According to DFT-PBE, a chlorine atom occupying an oxygen lattice site (Cl_O) (next to 1 Ga) in Sc2InGaO6 in Cm, monoclinic (1 in 18) has a lattice parameter a of 11.91 Å, a cell parameter along the b axis of 3.266 Å, a unit-cell parameter c of 7.322 Å, a mean nearest-neighbor distance dNN of the dopant site of 2.234 Å and a relative variation of the volume per atom of 7.865 %. At the DFT-PBE level, a lithium atom occupying a nickel lattice site (Li_Ni) (4-fold site) in nickel gallate (NiGa2O4) in R3m, rhombohedral (1 in 4) shows a lattice parameter a of 5.942 Å, a unit-cell parameter c of 14.38 Å, a ⟨d⟩ from the doped site to its 4 NNs of 1.977 Å and a relative variation of the volume per atom of -1.278 %. According to DFT-PBE, Si substituting for As in In3N2As in P63mc (25% Si) has a lattice parameter a of 3.742 Å, a unit-cell parameter c of 19.57 Å, a ⟨d⟩ from the doped site to its 4 NNs of 2.629 Å and a relative variation of the volume per atom of -0.786 %. At the DFT-PBE level, K substituting for Sr in matlockite-type SrFCl in P4/nmm (1 in 8) shows a lattice parameter a of 4.210 Å, a unit-cell parameter c of 7.089 Å, a ⟨d⟩ from the doped site to its 4 NNs of 2.717 Å and a relative variation of the volume per atom of 2.662 %.